compound & space group & functional & result \\
\hline
C$_{10}$H$_{8}$Cl$_{2}$O$_{4}$ & P$\bar{1}$ & r2SCAN+rVV10 & electrons per atom (filled shells, C 2p) 2.6; band centre from the valence band top (filled shells, C 2p) -4.92 eV; electrons per atom (filled shells, H 1s) 0.7; band centre from the valence band top (filled shells, H 1s) -4.97 eV; electrons per atom (filled shells, O 2p) 4.3; band centre from the valence band top (filled shells, O 2p) -3.50 eV \\
Pd$_{8}$Au$_{2}$As & P4/mmm & r2SCAN meta-GGA & electrons per atom (filled shells, Pd 4d) 9.3; band centre from the Fermi level (filled shells, Pd 4d) -2.42 eV; electrons per atom (filled shells, Au 5d) 9.7; band centre from the Fermi level (filled shells, Au 5d) -3.94 eV; electrons per atom (filled shells, As 4s) 1.6; band centre from the Fermi level (filled shells, As 4s) -12.40 eV \\
ZrSe$_{2}$ & P6$_{3}$/mmc & r2SCAN+rVV10 & electrons per atom (filled shells, Zr 4d) 2.7; electrons per atom (filled shells, Se 4p) 4.5; band centre from the valence band top (filled shells, Se 4p) -2.69 eV \\
C$_{20}$H$_{12}$FIO$_{2}$S & P$\bar{1}$ & r2SCAN+rVV10 & electrons per atom (filled shells, C 2p) 2.8; band centre from the valence band top (filled shells, C 2p) -5.11 eV; electrons per atom (filled shells, H 1s) 0.7; band centre from the valence band top (filled shells, H 1s) -6.20 eV; electrons per atom (filled shells, O 2p) 4.4; band centre from the valence band top (filled shells, O 2p) -4.37 eV \\
Ag$_{2}$BAsS$_{4}$ & Pmn2$_{1}$ & r2SCAN meta-GGA & electrons per atom (filled shells, Ag 4d) 9.8; band centre from the valence band top (filled shells, Ag 4d) -3.31 eV; electrons per atom (filled shells, B 2p) 2.3; electrons per atom (filled shells, As 4s) 1.8; band centre from the valence band top (filled shells, As 4s) -10.75 eV; electrons per atom (filled shells, As 4p) 2.7 \\
La$_{4}$Ge$_{3}$Si & Pmm2 & r2SCAN meta-GGA & electrons per atom (filled shells, La 5d) 2.2; band centre from the Fermi level (filled shells, La 5d) -1.93 eV; electrons per atom (filled shells, La 4f) 0.1; band centre from the Fermi level (filled shells, La 4f) -1.66 eV; electrons per atom (filled shells, Ge 4s) 1.3; band centre from the Fermi level (filled shells, Ge 4s) -8.50 eV \\
Zr8C4ON3 & R-3m & r2SCAN meta-GGA & electrons per atom (filled shells, Zr 4d) 2.6; band centre from the Fermi level (filled shells, Zr 4d) -3.95 eV; electrons per atom (filled shells, C 2p) 3.3; band centre from the Fermi level (filled shells, C 2p) -3.48 eV; electrons per atom (filled shells, O 2p) 5.0; band centre from the Fermi level (filled shells, O 2p) -6.64 eV \\
Ga$_{7}$BN$_{8}$ & Cm & r2SCAN meta-GGA & electrons per atom (filled shells, Ga 4s) 0.7; band centre from the valence band top (filled shells, Ga 4s) -7.22 eV; electrons per atom (filled shells, Ga 4p) 0.9; band centre from the valence band top (filled shells, Ga 4p) -3.41 eV; electrons per atom (filled shells, B 2p) 1.3; band centre from the valence band top (filled shells, B 2p) -4.31 eV \\
Ta2Ni9Ir & P-1 & r2SCAN meta-GGA & electrons per atom (filled shells, Ta 5d) 4.1; band centre from the Fermi level (filled shells, Ta 5d) -3.59 eV; electrons per atom (filled shells, Ni 3d) 8.8; band centre from the Fermi level (filled shells, Ni 3d) -2.06 eV; electrons per atom (filled shells, Ir 5d) 8.0; band centre from the Fermi level (filled shells, Ir 5d) -3.87 eV \\
FrMnHP3O10 & C2 & r2SCAN+U & electrons per atom (filled shells, O 2p) 5.0; band centre from the valence band top (filled shells, O 2p) -3.59 eV \\
V2PtSi2 & P4/mbm & r2SCAN meta-GGA & electrons per atom (filled shells, V 3d) 4.0; band centre from the Fermi level (filled shells, V 3d) -1.83 eV; electrons per atom (filled shells, Pt 5d) 8.9; band centre from the Fermi level (filled shells, Pt 5d) -4.72 eV; electrons per atom (filled shells, Si 3p) 3.0; band centre from the Fermi level (filled shells, Si 3p) -4.53 eV \\
Rh$_{2}$ZnSn & Fm$\bar{3}$m & r2SCAN meta-GGA & electrons per atom (filled shells, Sn 5p) 2.8; band centre from the Fermi level (filled shells, Sn 5p) -4.81 eV \\
Mg3Pd2Ga & P4/mmm & r2SCAN meta-GGA & electrons per atom (filled shells, Pd 4d) 9.7; band centre from the Fermi level (filled shells, Pd 4d) -3.27 eV; electrons per atom (filled shells, Ga 4s) 1.6; band centre from the Fermi level (filled shells, Ga 4s) -6.03 eV; electrons per atom (filled shells, Ga 4p) 2.8; band centre from the Fermi level (filled shells, Ga 4p) -3.01 eV \\
In$_{2}$CrZr$_{2}$S$_{6}$ & C2/m & r2SCAN meta-GGA & electrons per atom (filled shells, S 3p) 4.7; band centre from the valence band top (filled shells, S 3p) -4.03 eV \\
CdH2SBr2 & Cmc21 & r2SCAN+rVV10 & electrons per atom (filled shells, Cd 4d) 10; band centre from the valence band top (filled shells, Cd 4d) -7.28 eV; electrons per atom (filled shells, H 1s) 0.6; band centre from the valence band top (filled shells, H 1s) -5.39 eV; electrons per atom (filled shells, S 3p) 4.4; band centre from the valence band top (filled shells, S 3p) -3.50 eV \\
VSnSb & Fddd & r2SCAN meta-GGA & electrons per atom (filled shells, V 3d) 4.1; band centre from the Fermi level (filled shells, V 3d) -1.77 eV; electrons per atom (filled shells, Sn 5s) 1.5; band centre from the Fermi level (filled shells, Sn 5s) -7.27 eV; electrons per atom (filled shells, Sn 5p) 2.7; band centre from the Fermi level (filled shells, Sn 5p) -3.35 eV \\
SrLaAg3 & Cmcm & r2SCAN meta-GGA & electrons per atom (filled shells, La 5d) 2.2; band centre from the Fermi level (filled shells, La 5d) -1.52 eV; electrons per atom (filled shells, La 4f) 0.1; band centre from the Fermi level (filled shells, La 4f) -1.56 eV; electrons per atom (filled shells, Ag 4d) 9.8; band centre from the Fermi level (filled shells, Ag 4d) -5.04 eV \\
C$_{2}$H$_{8}$Li$_{2}$N$_{8}$O$_{8}$ & C2/c & r2SCAN+rVV10 & electrons per atom (filled shells, C 2p) 1.9; band centre from the valence band top (filled shells, C 2p) -7.25 eV; electrons per atom (filled shells, O 2p) 4.8; band centre from the valence band top (filled shells, O 2p) -4.12 eV; electrons per atom (filled shells, N 2p) 2.9; band centre from the valence band top (filled shells, N 2p) -5.29 eV \\
AcAlMoO$_{6}$ & P312 & r2SCAN meta-GGA & electrons per atom (filled shells, Al 3p) 0.6; band centre from the valence band top (filled shells, Al 3p) -3.63 eV; electrons per atom (filled shells, Ac 6d) 0.9; band centre from the valence band top (filled shells, Ac 6d) -2.72 eV; electrons per atom (filled shells, Ac 5f) 0.4; band centre from the valence band top (filled shells, Ac 5f) -2.04 eV \\
Cu$_{3}$(SeO$_{3}$)$_{2}$F$_{2}$ & C2/m & r2SCAN+U+rVV10 & electrons per atom (filled shells, F 2p) 5.7; band centre from the valence band top (filled shells, F 2p) -2.42 eV \\
CsSiTe$_{3}$ & Cc & r2SCAN+rVV10 & electrons per atom (filled shells, Cs 5p) 6.0; band centre from the valence band top (filled shells, Cs 5p) -8.46 eV; electrons per atom (filled shells, Si 3p) 2.5; electrons per atom (filled shells, Te 5s) 1.8; band centre from the valence band top (filled shells, Te 5s) -10.53 eV; electrons per atom (filled shells, Te 5p) 4.4 \\
NiSnBi & R$\bar{3}$m & r2SCAN+rVV10 & electrons per atom (filled shells, Ni 3d) 8.9; band centre from the Fermi level (filled shells, Ni 3d) -2.05 eV; electrons per atom (filled shells, Sn 5s) 1.4; band centre from the Fermi level (filled shells, Sn 5s) -7.81 eV; electrons per atom (filled shells, Sn 5p) 2.7; band centre from the Fermi level (filled shells, Sn 5p) -3.87 eV \\
C$_{25}$H$_{32}$F$_{6}$NO$_{2}$PRu & P1 & r2SCAN+rVV10 & electrons per atom (filled shells, F 2p) 5.6; band centre from the valence band top (filled shells, F 2p) -4.89 eV \\
LaCu$_{4}$In$_{8}$ & I4/mmm & r2SCAN meta-GGA & electrons per atom (filled shells, In 5s) 1.1; band centre from the Fermi level (filled shells, In 5s) -5.89 eV; electrons per atom (filled shells, In 5p) 2.2; band centre from the Fermi level (filled shells, In 5p) -3.82 eV \\